Calculated properties

Crystal, System, Theory, Remark, Result
one Cl atom replacing one O atom in amorphous Ga-Zn oxide (Ga:Zn atomic ratio 1:5), "at an O site originally bonded to Zn at 1.96 Å, Zn at 2.00 Å, Zn at 2.02 Å, Zn at 2.03 Å, Fermi level at the conduction band minimum, against ½Cl2 and ½O2", HSE06, "a learned potential made the glass; not checked against measurements; one site in one model; the ion has left its site, so it's more like an interstitial near a neutral vacancy", E^f (q = -1) 3.35 eV
amorphous Ga2O3, "O atom (bonded to 3 Ga; 2.85 Å from the defect) at an O vacancy holding two H (charge +2; as one H on metal and a hydroxyl; the missing O was bonded to 3 Ga; nearest metals Ga at 1.8 Å, Ga at 1.9 Å, Ga at 2.2 Å, Ga at 2.8 Å and Ga at 2.9 Å)", r2SCAN, such values missed their lab check; a learned potential made the glass, C_Q (e²qQ/h) of ¹⁷O 6.26 MHz; EFG tensor asymmetry 0.38
gas-phase reaction SiF4(NH2Me) → SiF4 + MeNH2, -, a collision-limit estimate on ωB97M-V//PBE0-D3(BJ), not checked against measurements; at the collision or kT/h limit, upper limit of log10 k∞ (k∞ in s⁻¹) at 300 °C 13.1
amorphous InGaZnO4 generated with a cooling rate of 270 K/ps, "O atom (bonded to 2 In and 1 Ga; to 2 In, 1 Ga and 1 Zn without the defect; 3.05 Å from the defect) at interstitial H (charge -1; as a hydroxyl; nearest metals Zn at 2.5 Å, Ga at 2.8 Å, In at 2.9 Å, Zn at 3.0 Å and Ga at 3.1 Å)", HSE06 on r²SCAN geometries, "such values missed their lab check; a learned potential made the glass; metals trap two of the electrons, and in HSE06 such forms are almost never as stable as charge +1; includes a lasting rearrangement of the glass", C_Q (e²qQ/h) of ¹⁷O -3.69 MHz